DFT results

monoclinic Ga3AlSb3As (Cm)
functional: SCAN
remark: doubtful: it includes the strain energy of another functional's geometry
formation energy from the elements: -0.23 eV/atom

tetragonal MgZn4Se2Te3 (I-4m2), with the lattice vectors of MgCd4Se2Te3
functional: HISS
theoretical E_g: 1.89 eV

Pt3STe5 (R3)
functional: r2SCAN+D3(BJ)
volume: 23.9 Å^3/atom

ScTiV2P2 (I4mm)
functional: OFR2
formation energy from the elements: -1.09 eV/atom